Simulation summary

crystal	case	functional	remark	reaction threshold energy from thermochemistry at 0 K [eV]
reaction Y(SiH₃)Cl₂(g) + e⁻ → Y(SiH₃)Cl⁺(g) + Cl(g) + 2e⁻	-	B2GP-PLYP-D3(BJ)//ωB97X-D3(BJ)	not checked against measurements	11.64
the gas-phase dissociative ionization e⁻ + SeHBr → SeBr + H⁺ + 2 e⁻	-	ωB97M-V//ωB97X-D3(BJ)	not checked against measurements	16.40
gas-phase ion-pair process e⁻ + GeCl(OH)₂ → GeCl(OH)⁺ + OH⁻ + e⁻	-	r2SCAN-D4//ωB97X-D3(BJ)	not checked against measurements	10.42
gas-phase dissociative ionization e⁻ + AlMe(OH) → AlMe + OH⁺ + 2 e⁻	-	ωB97M-V//ωB97X-D3(BJ)	not checked against measurements	16.80
gas-phase negative ion formation via e⁻ + ZrCl₃(NH₂) → ZrCl₂(NH₂) + Cl⁻	-	CCSD(T)//ωB97X-D3(BJ)	not checked against measurements	1.43
the gas-phase dissociative ionization e⁻ + NiPr2 → CH3CHNCH(CH3)2⁺ + CH3 + 2 e⁻	parent molecule: diisopropylaminyl radical	PBE0-D3(BJ)//ωB97X-D3(BJ)	not checked against measurements	9.16
gas-phase dissociative ionization e⁻ + PCl2(OSiMe3) → PCl(OSiMe3)⁺ + Cl + 2 e⁻	-	PBE0-D3(BJ)//ωB97X-D3(BJ)	not checked against measurements	10.66
the gas-phase dissociative ionization e⁻ + (CH2SiCl2)2 → C2H4Cl3Si2⁺ (SMILES Cl[Si]1C[Si](Cl)(Cl)C1) (rearranged) + Cl + 2 e⁻	parent molecule: 1,1,3,3-tetrachloro-1,3-disilacyclobutane	ωB97M-V//ωB97X-D3(BJ)	not checked against measurements	11.90
gas-phase dissociative ionization e⁻ + AlH2(vinyl) → AlH(vinyl)⁺ + H + 2 e⁻	-	PBE0-D3(BJ)//ωB97X-D3(BJ)	not checked against measurements	10.13
gas-phase dissociative ionization e⁻ + Zn(SiMe3)2 → Zn(SiMe3)⁺ + SiMe3 + 2 e⁻	-	PBE0-D3(BJ)//ωB97X-D3(BJ)	not checked against measurements	8.51
gas-phase dissociative ionization e⁻ + Hf(SiH3)(OMe)3 → Hf(SiH3)(OMe)2⁺ + OCH3 + 2 e⁻	-	PBE0-D3(BJ)//ωB97X-D3(BJ)	not checked against measurements	11.27
gas-phase ion-pair formation e⁻ + n-C3F7 → C2F5⁺ + CF2⁻ + e⁻	parent molecule: heptafluoropropyl radical	r2SCAN-D4//ωB97X-D3(BJ)	not checked against measurements	11.30
gas-phase ion-pair formation e⁻ + Ti(NH2)(NMe2)2 → Ti(NMe2)2⁺ + NH2⁻ + e⁻	-	B2GP-PLYP-D3(BJ)//ωB97X-D3(BJ)	not checked against measurements	9.15
electron-impact fragmentation of H₃PO₄ gas into the anion HOPO₂OH⁻ and the atomic cation H⁺	parent molecule: phosphoric acid	CCSD(T)//ωB97X-D3(BJ)	not checked against measurements	14.19
gas-phase dissociative ionization e⁻ + ZnMe2(NCMe) → ZnMe(NCMe) + CH3⁺ + 2 e⁻	NCMe: acetonitrile	r2SCAN-D4//ωB97X-D3(BJ)	not checked against measurements	12.91
Cl atom elimination from BCl₂I upon gas-phase electron capture to leave the BClI⁻ anion	-	B2GP-PLYP-D3(BJ)//ωB97X-D3(BJ)	not checked against measurements	3.39